Simulation summary

Sc6In2N (space group Fm-3m) by r2SCAN -> elastic shear modulus 42.5 GPa, modulus of elasticity 109 GPa, Poisson ratio 0.28, calculated density 4.67 g/cm3, bulk modulus B 81.2 GPa, universal elastic anisotropy index 1.2
Hf5ZrN4 (space group C2/m) by r2SCAN -> elastic shear modulus 109 GPa, modulus of elasticity 279 GPa, Poisson ratio 0.28, calculated density 12.3 g/cm3, bulk modulus B 211 GPa, universal elastic anisotropy index 0.41
ZrRhPtAu (space group Pmmm, No. 47) by r2SCAN -> elastic shear modulus 98.4 GPa, modulus of elasticity 256 GPa, Poisson ratio 0.30, calculated density 14.9 g/cm3, bulk modulus B 215 GPa, universal elastic anisotropy index 0.23
MgZnGaAl$_2$ (space group I4mm, No. 107) by r2SCAN -> elastic shear modulus 42.0 GPa, modulus of elasticity 106 GPa, Poisson ratio 0.26, calculated density 3.94 g/cm3, bulk modulus B 72.1 GPa, universal elastic anisotropy index 1.0